Computed values

NaICl2 (P63/mmc) was studied in HSE06, where its average volume per atom equals 33 Å³/atom. Within vdW-DF3-opt1, CdCu$_2$SeSnTe$_3$ (Cm) is found to have a DOS near E$_F$ (about ±0.2 eV) of 0.072 states/eV per atom. Pd$_2$PtTa (P4/mmm) was studied in LDA, where its E$_f$ equals -0.4 eV atom⁻¹. Within PBEsol, hcp Fe (P63/mmc) (+1.5% shear strain between [0001] and [1-100]) is found to have a lowest zone-center optical phonon frequency (negative if imaginary) of 247.3 cm^-1. Within SevenNet-l3i5 (machine-learned potential), LaRu2Zn3 (P6/mmm) is found to have an E$_f$ of -0.2 eV atom⁻¹. lithium hexafluoroplumbate (P-31m) was studied in HSE06+BSE, where its E$_b$ (lowest direct exciton) equals 2.149 eV, its E$_X$ (lowest bright state) equals 3.468 eV and its refractive index at 589 nm including excitonic effects equals 1.682. V2MoFe (F-43m) was studied in MS2, where its net magnetization equals 0.0 μB/atom. AlB2-type TiB2 (P6/mmm) (-1.5% uniaxial strain along [11-20]) was studied in WC, where its DOS near E$_F$ (about ±0.2 eV) equals 0.135 states/eV per atom.